DFT results

* monoclinic Fe4Ni (No. 12): DFT (PBE) (remark: doubtful: it includes the strain energy of another functional's geometry) E_form 0.01 eV/atom
* MoAlSi (P3212), (0001) surface, 6.6 Å film: DFT-LDA (remark: doubtful: it includes the strain energy of another functional's geometry) surface energy per unit area 2.51 J/m^2
* trigonal HgZnS2(11-20) (No. 156), t_film = 6.0 Å: rev-vdW-DF2 computed smallest valence-to-conduction band gap at the same k-point 1.706 eV
* InAgTe2 (P-421m), (100) surface, 14.7 Å film: DFT (PBE) surface energy per unit area -0.07 J/m^2
* beta-trisilicon tetranitride(0001), t_film = 7.3 Å: RPBE VBM depth below vacuum 5.67 eV
* anti-CdCl2-type yttrium hypocarbide(11-20), t_film = 7.2 Å: PET-OMAD-S (machine-learned potential) surface energy per unit area 1.08 J/m^2
* orthorhombic Fe3CoPdNi (No. 38): EAM (force field) VRH shear modulus G 44.91 GPa, polycrystalline Young's modulus (Hill) 122.2 GPa, Poisson's ratio (Voigt–Reuss–Hill average) 0.360, longitudinal wave speed cL in a polycrystal 4.795 km/s, polycrystalline shear wave velocity 2.241 km/s, elastic Debye temperature θD 327.0 K
* RbKBrI (R3m), neutral Br-on-I antisite, 28-atom cell: DFT (PBEsol) computed largest spacing between adjacent energy levels near the Fermi level 4.073 eV, computed energy of the lowest unoccupied state relative to the highest occupied state 4.073 eV
* Ta3NbO10 (Pm): r2SCAN meta-GGA volume 17.3 A^3/atom
* TiNbInC (P-6m2): PET-OMat-S (machine-learned potential) lowest q = 0 optical phonon frequency ν_opt (minus sign if imaginary) 64.57 cm⁻¹
* tetragonal NiIr (No. 123): SevenNet-l3i5 (machine-learned potential) bulk modulus B0 261 GPa
* CuPt-ordered Ga2PAs(11-20), t_film = 8.0 Å: HSE06@PBE computed smallest valence-to-conduction band gap at the same k-point 2.177 eV; vs measured: GaP0.5As0.5 (alloy, F-43m): smallest direct gap 2.04 eV (polycrystal, 1e+17 carriers per cm³, 300 K, electroreflectance)